r2SCAN shifted to the HSE06 gap gives AuRbF2 in P63/mmc, no. 194 an index of refraction at 589 nm for light polarized perpendicular to the c-axis of 1.60 and a refractive index along the c axis at 589 nm of 1.57.
r2SCAN shifted to the HSE06 gap predicts that PbTlLiF4 in P21/m, no. 11 has a refractive index at 589 nm for light polarized at 21° to a of 1.79, an index of refraction at 589 nm for light polarized 37° from the c-axis of 1.82 and a refractive index along the b axis at 589 nm of 1.84.
r2SCAN+rVV10 shifted to the HSE06 gap predicts that VRb2SeS2 in C2/m, no. 12 has a refractive index along the b axis at 589 nm of 2.05, a refractive index along the a axis at 589 nm of 2.33 and a refractive index n for 589 nm light polarised normal to (001) of 2.58.
r2SCAN+rVV10 shifted to the HSE06 gap gives cadmium phosphorus triselenide in C2/m, no. 12 a refractive index n for 589 nm light polarised normal to (001) of 2.59, a refractive index along the b axis at 589 nm of 3.03 and a refractive index along the a axis at 589 nm of 3.03.
r2SCAN+rVV10 shifted to the HSE06 gap predicts that PdPb2CsBr8 in P-1, no. 2 has a refractive index at 589 nm in a direction 48° from the b axis of 2.60, an index of refraction at 589 nm for light polarized 56° from the c-axis of 2.53 and a refractive index at 589 nm for light polarized at 34° to a of 2.90.
r2SCAN+rVV10 shifted to the HSE06 gap gives CuHgMnSnSe4 in I-4 an index of refraction at 589 nm for light polarized perpendicular to the c-axis of 2.99 and a refractive index along the c axis at 589 nm of 3.28.
r2SCAN+U shifted to the HSE06 gap predicts that Li3Mn3Ti2O10 in P-1 has a refractive index at 589 nm for light polarized at 38° to a of 2.10, an index of refraction at 589 nm for light polarized 22° from the c-axis of 2.18 and a refractive index at 589 nm in a direction 19° from the b axis of 2.34.
r2SCAN+rVV10 shifted to the HSE06 gap gives Hg2In2ZrCl6 in C2/m a refractive index along the b axis at 589 nm of 2.56, a RI (589 nm, ⊥ bc plane) of 2.56 and a refractive index along the c axis at 589 nm of 4.14.
r2SCAN+U shifted to the HSE06 gap gives CoMgBiO5 in P21/c, no. 14 a refractive index at 589 nm nearly parallel to a* of 2.16, an index of refraction at 589 nm for light polarized 6° from the c-axis of 2.35 and a refractive index along the b axis at 589 nm of 2.48.
r2SCAN+rVV10 shifted to the HSE06 gap predicts that Cd(CH4N2S)2(SCN)2 in P-1 has a refractive index at 589 nm for light polarized at 38° to a of 1.71, an index of refraction at 589 nm for light polarized 51° from the c-axis of 1.89 and an index of refraction at 589 nm for light polarized 39° from the c-axis of 2.23.
r2SCAN shifted to the HSE06 gap gives SrCa2WN4 in Pmn21 a refractive index along the a axis at 589 nm of 2.30, a refractive index along the b axis at 589 nm of 2.31 and a refractive index along the c axis at 589 nm of 2.28.
r2SCAN+rVV10 shifted to the HSE06 gap predicts that K2CsAt3 in P-3m1, no. 164 has an index of refraction at 589 nm for light polarized perpendicular to the c-axis of 1.86 and a refractive index along the c axis at 589 nm of 1.87.
r2SCAN+U shifted to the HSE06 gap predicts that WTiMnO6 in P-31c, no. 163 has an index of refraction at 589 nm for light polarized perpendicular to the c-axis of 2.51 and a refractive index along the c axis at 589 nm of 2.34.
r2SCAN+rVV10 shifted to the HSE06 gap gives barium diselenite in C2/c, no. 15 an index of refraction at 589 nm for light polarized 27° from the c-axis of 1.91, a refractive index along the b axis at 589 nm of 1.93 and a refractive index at 589 nm for light polarized at 12° to a of 2.09.
r2SCAN shifted to the HSE06 gap predicts that Ce(CO3)2 in I-42d has an index of refraction at 589 nm for light polarized perpendicular to the c-axis of 2.49 and a refractive index along the c axis at 589 nm of 2.50.
r2SCAN+U+rVV10 shifted to the HSE06 gap predicts that FeMg3Cl8 in C2/m, no. 12 has a refractive index n for 589 nm light polarised normal to (001) of 1.75, a refractive index along the a axis at 589 nm of 1.78 and a refractive index along the b axis at 589 nm of 1.79.
r2SCAN shifted to the HSE06 gap predicts that Rb2NbF7 in C2/c has an index of refraction at 589 nm for light polarized 16° from the c-axis of 1.50, a refractive index along the b axis at 589 nm of 1.52 and a refractive index at 589 nm for light polarized at 56° to a of 1.53.
r2SCAN+rVV10 shifted to the HSE06 gap gives C24H28Co2 in P-1 a refractive index at 589 nm in a direction 28° from the b axis of 1.77, a refractive index at 589 nm for light polarized at 41° to a of 1.80 and a refractive index at 589 nm for light polarized at 49° to a of 2.34.
r2SCAN+rVV10 shifted to the HSE06 gap predicts that InAsS3 in Pnma, no. 62 has a refractive index along the a axis at 589 nm of 3.23, a refractive index along the b axis at 589 nm of 3.54 and a refractive index along the c axis at 589 nm of 3.34.
r2SCAN shifted to the HSE06 gap + SOC predicts that K2AtBr5 in P-1, no. 2 has a refractive index at 589 nm for light polarized at 49° to a of 1.66, an index of refraction at 589 nm for light polarized 35° from the c-axis of 2.21 and a refractive index at 589 nm for light polarized at 42° to a of 4.99.
r2SCAN+rVV10 shifted to the HSE06 gap gives BaNa2Br4 in Cmcm, no. 63 a refractive index along the a axis at 589 nm of 1.80, a refractive index along the b axis at 589 nm of 1.78 and a refractive index along the c axis at 589 nm of 1.78.
r2SCAN+rVV10 shifted to the HSE06 gap gives AgTlSeCl6 in P312, no. 149 an index of refraction at 589 nm for light polarized perpendicular to the c-axis of 2.39 and a refractive index along the c axis at 589 nm of 2.34.
r2SCAN+rVV10 shifted to the HSE06 gap predicts that PtCaH2F8 in C2/m, no. 12 has a refractive index along the b axis at 589 nm of 1.51, a refractive index at 589 nm for light polarized at 6° to a of 1.54 and a principal refractive index at 589 nm (axis nearly normal to the ab plane) of 1.61.
r2SCAN shifted to the HSE06 gap gives V9Se8 in P1, no. 1 a refractive index at 589 nm in a direction 12° from the b axis of 3.79, a refractive index at 589 nm for light polarized at 24° to a of 3.77 and an index of refraction at 589 nm for light polarized 45° from the c-axis of 4.03.